| compound | space group | case | method | remark | result | measured |
|---|---|---|---|---|---|---|
| LaPt₄Pd intermetallic | F4̄3m | - | DFT-PBEsol | - | bulk modulus 190 GPa | - |
| Hf₃Mo₂Pd intermetallic | P4/mmm | - | revTPSS | doubtful: it includes the strain energy of another functional's geometry | energy of formation -0.3 eV per atom | - |
| PdAg₅ intermetallic | Cmmm | +2.4% biaxial (100) strain at constant perpendicular cell length | DFT-HSE06 | - | computed band gap 0.0 eV | - |
| hafnium niobium tantalum carbide (HfNbTa₂C₄) | P2/m | - | DFT-r2SCAN | - | electron-phonon coupling constant λ 0.782; electrons' mean free path at 300 K 4.191 nm | - |
| Al₂RuCu intermetallic | Fm3̄m | in the unit cell of Ti₂RuCu | BEEF-vdW | - | density of states within about 0.2 eV of the Fermi level 0.460 states/eV per atom; mean Fermi velocity 6.303 10⁵ m/s; Drude plasma energy (mean over directions) 5.959 eV; resistivity times mean free path, ρλ (mean over directions) 9.626 10⁻¹⁶ Ω m² | - |
| copper aluminum tin selenide (CuAlSnSe₄) | I4̄ | +2% biaxial (001) strain at constant perpendicular cell length | DD-RSH-CAM | - | computed band gap 2.2 eV | unstrained CuAlSnSe4 (tetragonal): band gap 1.9 eV |
| Zr₃Ti₆CN₂ | C2/m | (001) biaxial strain, ε = +0.8% | PET-MAD-S 1.6 (machine-learned potential) | without LO-TO splitting | top optical phonon 629 cm⁻¹ | - |
| SrAl2S4 | I422 | -1.6% biaxial strain in the (110) plane | DFT-r2SCAN | - | volume 23 Å³ per atom | - |